Simulation summary

When Al(iPr-amd)I2 adsorbed on Al/Cu-terminated θ-CuAl2(101) (iPr-amd: N,N'-diisopropylacetamidinate) is calculated with detailed balance with unit sticking on rev-vdW-DF2 (remark: this method missed its lab check on binding energies; some starts fell apart, so it may be short-lived), the desorption rate constant at 200 °C, log10(k/s⁻¹) is 6.5, the desorption rate constant at 300 °C, log10(k/s⁻¹) is 8.8 and the desorption rate constant at 400 °C, log10(k/s⁻¹) is 10.4.